DFT (PBEsol) gives an isolated Mg adatom on Pd(111) a shortest distance to an Pd atom at the most stable adsorption site of 2.52 Å, a vertical distance above the outermost atom of the clean surface, at the minimum-energy site of 1.93 Å, a Bader charge at the most stable site of 1.27 e, an adatom local spin magnetic moment, magnitude, by Hirshfeld analysis at the energetically most favorable site of 0.00 μ_B and an energy cost of moving from the fcc to the hcp hollow of -0.027 eV.